amorphous Ga2O3, Ga atom (bonded to 4 O; 3.55 Å from the defect) at interstitial H (charge -1; as H on metal; nearest metals Ga at 1.5 Å, Ga at 2.5 Å, Ga at 2.8 Å, Ga at 3.2 Å and Ga at 3.4 Å) / HSE06 on r2SCAN geometries (remark: such values missed their lab check; a learned potential made the glass; usually not the lowest form at this charge) / C_Q(⁷¹Ga) -5.9 MHz
non-crystalline Ga-Zn oxide of metal composition Ga:Zn = 2:1, Ga atom (bonded to 4 O at 1.82 to 1.87 Å), defect-free, quenched sample 3 / HSE06 on r2SCAN geometries (remark: such values missed their lab check; a learned potential made the glass) / C_Q(⁷¹Ga) -11.8 MHz
non-crystalline Ga-Zn oxide of metal composition Ga:Zn = 5:1, Ga atom (with a share of the trapped electrons; neighbours O at 1.90, 1.90 and 1.96 Å; nearest metal Ga at 2.64 Å; 1.52 Å from the defect) at an O vacancy (charge 0; the missing O was bonded to 3 Ga; nearest metals Ga at 1.5 Å, Ga at 1.8 Å, Ga at 2.4 Å, Zn at 3.2 Å and Ga at 3.5 Å) / LAK on r2SCAN geometries (remark: such values missed their lab check; a learned potential made the glass) / C_Q(⁷¹Ga) -24.6 MHz / EFG asymmetry parameter η 0.42
amorphous In-Ga oxide (In:Ga = 1:5), Ga atom (bonded to 5 O; 3.28 Å from the defect) at an O vacancy (charge +2; the missing O was bonded to 1 In and 2 Ga; nearest metals Ga at 1.7 Å, Ga at 2.3 Å, In at 2.5 Å, Ga at 3.0 Å and Ga at 3.2 Å) / LAK on r2SCAN geometries (remark: such values missed their lab check; a learned potential made the glass) / C_Q(⁷¹Ga) 16.0 MHz
amorphous In-Ga-Zn oxide (In:Ga:Zn = 2:3:1), Ga atom (bonded to 5 O; 2.99 Å from the defect) at interstitial H (charge +1; as a hydroxyl; nearest metals Ga at 2.4 Å, Ga at 2.5 Å, In at 2.7 Å, Ga at 2.9 Å and Ga at 3.0 Å) / LAK on r2SCAN geometries (remark: such values missed their lab check; a learned potential made the glass) / C_Q(⁷¹Ga) 19.1 MHz
non-crystalline In-Ga oxide of metal composition In:Ga = 1:2, Ga atom (bonded to 5 O; 3.71 Å from the defect) at an O vacancy holding one H (charge +1; as H on metal; the missing O was bonded to 1 In and 2 Ga; nearest metals Ga at 1.7 Å, In at 2.0 Å, Ga at 2.6 Å, Ga at 3.3 Å and In at 3.4 Å) / HSE06 on r2SCAN geometries (remark: such values missed their lab check; a learned potential made the glass) / C_Q(⁷¹Ga) 12.2 MHz
amorphous In-Ga-Zn-O (In:Ga:Zn = 1:4:1), Ga atom (bonded to 5 O; 3.72 Å from the defect) at an O vacancy with one H 2.6 Å away (charge -1; as H on metal; the missing O was bonded to 1 In and 2 Ga; the metals nearest to the vacant site are Ga at 1.4 Å, In at 1.9 Å, Ga at 2.1 Å, Zn at 3.1 Å and Ga at 3.4 Å) / LAK on r2SCAN geometries (remark: such values missed their lab check; a learned potential made the glass; metals trap two of the electrons, and in HSE06 such forms are almost never as stable as charge +1) / C_Q(⁷¹Ga) 11.0 MHz